Calculated properties

Formula; Symmetry; Case; Theory; Average Hf–O nearest-neighbor distance [Å]; Average Sn–O nearest-neighbor distance [Å]
HfxSn1−xO2 (x = 0.625); Pbcn; random substitutional alloy; DFT-r2SCAN; 2.09; 2.08